We ran r²SCAN+rVV10 on amorphous Ge<sub>8</sub>As<sub>8</sub>Sb<sub>5</sub>Se<sub>79</sub> (at.%) (remark: a learned potential made the glass) and found that its mass density ρ<sub>m</sub> is 4.403 g/cm3, its modulus of elasticity is 14.096 GPa, its average coordination number is 2.304, its mean bond length is 2.418 angstrom and its E<sub>form</sub> is -0.039 eV atom⁻¹.

When amorphous As40Sb15Te45 is calculated with a learned potential, the ρ<sub>mass</sub> is 5.534 g/cm3, the total atomic number density is 31.545 atoms/nm³ and the average coordination number is 2.812.